Calculated properties

* Sc5PtSb3 (P6_3/mcm), (0001) biaxial strain, ε = +1.5%: DFT (PBE) mean atomic volume 22 Å³ per atom